Computed values

crystal; symmetry; system; functional; remark; result
gas-phase reaction SnCl3(OSiH3) → SnCl2(OSiH3) + Cl; -; -; CCSD(T)//PBE0-D3(BJ); -; bond strength as the dissociation enthalpy at T = 298 K 351.4 kJ mol⁻¹
Al(CH3)Cl* → AlCl* + CH3* on Al/Rh-terminated RhAl(110); -; -; r²SCAN+rVV10//rev-vdW-DF2; this method puts whole depositions too far uphill; reaction energy relative to isolated adsorbed species, without coadsorbate interactions -0.09 eV
LaCoGe3; I4mm; r2SCAN structure; r2SCAN; -; vF (Fermi-surface average) 5.24 ×10⁵ m/s
W(110) (clean surface); -; "reaction MoCl5 → MoCl4* + Cl* at a full inhibitor layer of 1,3-diisopropylimidazol-2-ylidene (bound by IiPr → C9H15N2* + ½ H2; 1.3 per nm²), 1.48 nm² periodic slab, gas held at 10 Pa"; transition-state theory on r²SCAN+rVV10; "not checked against measurements; an unconfirmed saddle; other bonds change too; the inhibitors move aside, over an unknown barrier; with estimated vibrations"; log10 of the backward rate constant (s⁻¹) at 400 °C 7.0
adsorbed Ta(CO)4 on ε-TaN(10-11) (N termination); -; -; rev-vdW-DF2; -; "Bader net charge Q_ads -1.35 e; ΔΦ (after minus before adsorption) at one adsorbate per 1.12 nm² 0.66 eV; highest harmonic vibrational frequency of the adsorbate 2010 1/cm"
surface reaction Mo(OH)* + H* → Mo* + H2O* on the Si-terminated Mo5Si3(110) surface; -; -; harmonic transition-state theory on r²SCAN+rVV10//rev-vdW-DF2; "the same calculation in rev-vdW-DF2 missed its lab check on barriers; probably too high; only an estimate, as no saddle converged"; "base-10 logarithm of the per-site forward rate constant in s⁻¹ at 200 °C and unit coverages -7.7; base-10 logarithm of the per-site forward rate constant in s⁻¹ at 300 °C and unit coverages -3.8; base-10 logarithm of the per-site forward rate constant in s⁻¹ at 400 °C and unit coverages -1.2; lg(k_rev/s⁻¹) at 300 °C, site-normalised, unit coverages 13.1"
gallium-doped Hf0.5Zr0.5O2 in the polar Pca2_1 phase, Ga on 6.25% of cation sites with compensating V_O on 1.56% of O sites; -; σ = 0, Hf15Zr15Ga2O63 SQS (one configuration), lowest path found for P reversal of 32 f.u., no constraint on the path; r2SCAN; not checked against measurements; switching barrier Eb 28.3 meV per formula unit
Si; -; Li(i)-Ga(Si) associate, charge-state-specific ground-state geometry; HSE06; -; "change in defect formation energy at -1.5% volumetric strain under hydrostatic deformation, charge state 0 81 meV; change in defect formation energy at +1.5% volumetric strain under hydrostatic deformation, charge state 0 -80 meV; formation energy relative to the unstrained crystal at -2% biaxial strain in the (001) plane, most stable orientation, defect charge 0 138 meV; formation energy relative to the unstrained crystal at +2% biaxial strain in the (001) plane, most stable orientation, defect charge 0 -132 meV; ΔE_form (-1% strain, uniaxial stress ∥ [110], q = 0, most stable orientation) 29 meV; ΔE_form (+1% strain, uniaxial stress ∥ [110], q = 0, most stable orientation) -34 meV"
the reaction Al(C2H5)2I* → Al(C2H5)2* + I* on Al/Sc-terminated Al3Sc(111); -; -; harmonic transition-state theory on rev-vdW-DF2; "this method missed its lab check on barriers; no saddle, as the path falls straight to the products"; "lg(k_rev/s⁻¹) at 300 °C, site-normalised, unit coverages 11.2; reactive sticking coefficient at 300 °C (log10) 0.0"
wurtzite AlN containing 2.08 at.% boron relative to total cations; -; fully relaxed, single Al47BN48 SQS; HSE06; -; piezoelectrically stiffened longitudinal sound velocity along the c axis 11.20 km s⁻¹
Br2 adsorbed on Si-terminated tetragonal MoSi2(112); -; -; rev-vdW-DF2; this method missed its lab check on binding energies; "ΔG of adsorption at 200 °C and a pressure of 10 Pa, harmonic adsorbate model -0.32 eV; ΔG of adsorption at 300 °C and a pressure of 10 Pa, harmonic adsorbate model -0.10 eV; ΔG of adsorption at 400 °C and a pressure of 10 Pa, harmonic adsorbate model 0.12 eV"
freestanding (111)-oriented film of cubic ZrO2 (P-43m, 5 cation layers thick); -; 1 HF(ads) per side per cell, cell area 45 Å²; r²SCAN on r²SCAN+rVV10 geometries; "not checked against measurements; the film left that phase as it relaxed, and what it became depends on the search"; "surface excess energy per unit area relative to the parent crystal and gaseous HF at 0 K, averaged over both sides 0.315 J/m²; excess energy over the bulk monoclinic (P21/c) polymorph and free HF molecules at 0 K 200.8 meV per cation"
amorphous Si3N4 with 4.3 NH2 and 4.3 NH per nm²; -; methanesulfonic acid adsorbed, 1.16 nm² cell, gas at 10 Pa; transition-state theory on HSE06-D3(BJ)//r²SCAN+rVV10; "not checked against measurements; one patch of a glass that a learned potential made; the slab has a lower form"; log10 of the equilibrium fractional coverage by the intact molecule at 250 °C, ignoring reactions -2.3
gas-phase dissociative electron attachment e⁻ + BCl(NMe2) → B(NMe2) + Cl⁻; -; -; ωB97M-V//ωB97X-D3(BJ); not checked against measurements; Eth (thermochemical, 0 K) 0.06 eV
β-Ga2O3; C2/m, No. 12; Zn(Ga), tetrahedral Ga site, -1 charge state, free-carrier scattering neglected, defect concentration 1 × 10²⁰ cm⁻³, T = 300 K, RTA; r²SCAN + T-matrix and Boltzmann transport; "this method missed its lab check on dopants that give free carriers; the defect's scattering is probably a little low"; "ν at 50% cumulative κL 2.2 THz; phonon mean-free-path threshold below which 50% of heat conduction occurs 83 nm"
wurtzite AlN containing 8.33 at.% lutetium relative to total cations; -; cell and ions relaxed to zero stress, one Al44Lu4N48 SQS cell, single ferroelectric domain; r2SCAN; the same calculation in r2SCAN+rVV10 missed its lab check; "piezoelectric tensor component d33 7.0 pm/V; piezoelectric tensor component d31 -2.8 pm/V; piezoelectric tensor component d15 -2.6 pm/V; clamped-film piezoelectric coefficient d33,f along c 5.01 pm/V"